When AsHf₄Ni₂P [Pm] is calculated with r²SCAN, the average interband ε₂ between 800 and 2500 nm is 34. We ran r²SCAN on Ag₆BiIn [Pmm2] and found that its principal EFG component Vzz at the In site is 1.38 ×10²¹ V/m², its (Vxx − Vyy)/Vzz at the In site is 0.04, its magnitude of the In quadrupole coupling constant is 25.7 MHz, its highest zero-field quadrupole resonance frequency of the In nuclei is 4.29 MHz, its principal EFG component Vzz at the Bi site is -10.9 ×10²¹ V/m² and its (Vxx − Vyy)/Vzz at the Bi site is 0.26. When CrTa₂W [P4/mmm] is calculated with r²SCAN, the magnitude of the Cr spin magnetic moment with spin-orbit coupling is 1.03 μ_B. We ran r²SCAN+rVV10 on B₂Se₆Sr₃ [C2/c] and found that its mean Sr Bader volume is 19.3 Å3, its mean B Bader volume is 8.4 Å3 and its mean Se Bader volume is 35.3 Å3. When AuCoS₂ [P2/c] is calculated with r²SCAN, the heat of formation is -0.4 eV atom⁻¹. We ran r²SCAN+U on Mg2CrWO6 [P1] and found that its distance to the convex hull is 82 meV atom⁻¹ and its density ρ is 6.10 g/cm^3. When Sr8As2N3 [C2/m] is calculated with r²SCAN+rVV10, the number of 4s electrons per arsenic atom in filled states is 1.8, the occupied As 4s band center relative to the Fermi level is -10.08 eV, the number of 4p electrons per arsenic atom in filled states is 4.9, the occupied As 4p band center relative to the Fermi level is -1.98 eV, the number of 2p electrons per nitrogen atom in filled states is 4.8 and the occupied N 2p band center relative to the Fermi level is -1.93 eV. We ran r²SCAN+U on Gd2MgCoO6 [R-3] and found that its distance to the convex hull is 29 meV atom⁻¹ and its density ρ is 7.57 g/cm^3.